Calculated properties

crystal  case  theory  remark  calculated band center of the lowest spin-minority impurity band in the band gap, measured from the valence band maximum [eV]  calculated E_min(IB, minority spin) − E_VBM for the lowest in-gap impurity band [eV]  calculated lowest spin-minority gap impurity band, upper edge above the VBM [eV]  occupation of the lowest in-gap minority-spin impurity band [%]  Cd weight of the lowest minority-spin impurity band in the band gap [%]  contribution of the neighbors of Cd to the lowest minority-spin impurity band in the gap [%]
3C-SiC (F-43m) with Cd on 3.12% of the Si sites (1.5×10²¹ cm⁻³)  periodic array of neutral dopants, at the undoped r2SCAN lattice, no spin-orbit coupling  LAK on r2SCAN geometries  not checked against measurements; the valence band edge is ill-defined  0.45  0.28  0.90  92  21  43